Simulation summary

Crystal  Symmetry  Case  Functional  Remark  Formation energy E_f [eV]
ordered Mg0.5Zn0.5S  P-4m2  neutral S vacancy (V_S), +1.5% biaxial (001) strain, 32-atom supercell, elemental reference states  GGA-PBEsol  -  3.92
CoPd2Ni9  P4/mmm  neutral Pd-on-Ni antisite (site 2 of 4), 48-atom cell, from the pure elements  BEEF-vdW  doubtful: it includes the strain energy of another functional's geometry  0.43
FeCsS2O8  P-3  neutral S vacancy (V_S), 36-atom supercell, elemental reference states  HSE  not the ground state  9.87
intermetallic Fe3Co4Pt  I4/mmm  neutral Co on the Pt site (Co_Pt), 32-atom supercell, elemental reference states  HSE  doubtful: it includes the strain energy of another functional's geometry  -0.11
Pb5SSe2Te2  Immm  neutral Se-on-Pb antisite (next to 2 S and 4 Te), 30-atom cell, from the pure elements  MS1  doubtful: it includes the strain energy of another functional's geometry  1.41
barium titanium hydride BaTiH4  R-3m  neutral Ba vacancy (V_Ba), 42-atom supercell, elemental reference states  optB86b-vdW  doubtful: it includes the strain energy of another functional's geometry  -2.23
B2AsP  P-4m2  neutral B vacancy, 32-atom cell, from the pure elements  PBEsol+D3  doubtful: it includes the strain energy of another functional's geometry  3.17
intermetallic Ru4FeAl5  P4/mmm  neutral Ru on the Al site (Ru_Al) (site 1 of 3), 40-atom supercell, elemental reference states  r²SCAN+rVV10  doubtful: it includes the strain energy of another functional's geometry  1.88